DFT results

- NaZnP (P-6m2): r²SCAN C13 3.90 GPa, C33 56.46 GPa, C44 7.15 GPa, Poisson's ratio (Voigt–Reuss–Hill average) 0.279
- Ag2SrS2 (C2/c): SevenNet-l3i5 (machine-learned potential) E_form -0.87 eV per atom
- SnCuZr (Pnma): r²SCAN average DOS within approximately ±0.4 eV of the Fermi level 0.420 states/eV per atom
- SnHgAgCuTe4 (I-4): SevenNet-0 (machine-learned potential) lowest Γ-point phonon frequency excluding acoustic modes (imaginary reported as negative) 32.03 cm⁻¹
- zinc blende gallium nitride (F-43m), [110] axis strained uniaxially by -0.8%: r²SCAN CBM effective mass 0.17 m_0 [lab value: unstrained GaN (zincblende, F-43m): electron mass = 0.15 m_e]
- Cd3Ag2Au4 (C2/m), -2.4% biaxial (010) strain at constant perpendicular cell length: PBEsol average DOS within approximately ±0.2 eV of the Fermi level 0.304 states/eV per atom, E(ε) − E(0) 19.88 meV atom⁻¹, average of the two in-plane principal stresses (tension taken as positive) -7.966 GPa
- ordered In0.25Al0.75Se (P63mc), at the lattice parameters of InAl3Te4: B1WC absorption edge at α = 10 μm⁻¹ 2.954 eV, R(589 nm) 20.07 %, index of refraction at 589 nm 2.619, extinction coefficient at 589 nm 0.098, index of refraction at 193 nm 1.705, extinction coefficient at 193 nm 1.863
- LaLuO3 (P3m1), +1.5% uniaxial strain along [11-20], other dimensions held: AM05 computed energy gap 4.03 eV [lab value: unstrained LaLuO3 (perovskite, Pnma): optical gap = 5.6 eV]
- SiAl2C (R-3m): HSE06 computed energy gap 0.00 eV
- KAlO2 (Pbca), +1.6% biaxial strain in the (001) plane: PBEsol (remark: without LO-TO splitting) maximum zone-center phonon frequency (no LO-TO splitting) 885 cm⁻¹
- W3Se4STe (Cm), at 4 gigapascals: rev-vdW-DF2 V/N 19.6 Å3/atom
- Sn2C13Si (P3m1): r²SCAN-L (remark: doubtful: it includes the strain energy of another functional's geometry) E_form 0.87 eV per atom